First-principles data

C on P's site next to P on In's site in zinc-blende InP [F-43m] (charge -1, atom: P with 1 C at 1.73 Å, part of the defect) was studied in PBEsol ΔSCF on r2SCAN geometries (remark: such values missed their lab check, which had only other elements; one k-point can split like atoms by about 0.3 eV), where its binding-energy shift of the P 2p photoemission peak from its position in the defect-free material equals 1.00 eV. Hg on Ga's site in zinc-blende GaP [F-43m] (charge -1, atom: P with 3 Ga at 2.32 Å and 1 Hg at 2.49 Å, 2.5 Å from the defect) was studied in PBEsol ΔSCF on r2SCAN geometries (remark: such values missed their lab check, which had only other elements; one k-point can split like atoms by about 0.3 eV), where its binding-energy shift of the P 2p photoemission peak from its position in the defect-free material equals -0.57 eV.